DFT results

crystal	case	theory	remark	result
clean m-HfO2(-111)	C atom (in C2H6ClSi; bonded to 3 H and Si; one of 2 alike) of reacted SiMe2Cl2 (split into C2H6ClSi (on Hf and O) and Cl (on Hf)), adsorbate coverage of 0.76 per nm²	HSE06 ΔSCF on r2SCAN+rVV10 geometries	not checked against measurements; other products may be lower	core-level C 1s binding-energy shift (relative to C bonded to 3 H and Si in gaseous SiMe2Cl2) -0.74 eV
homoepitaxial Ru adatom at the A step of Ru(0001) (square microfacet, Co in every third edge site)	-	PBEsol	the same calculation in r2SCAN+rVV10 missed its lab check on metal adatoms; functionals disagree on its spin; the added element's arrangement is assumed	adsorption energy at the step's foot, from the free atom (negative if bound) -7.364 eV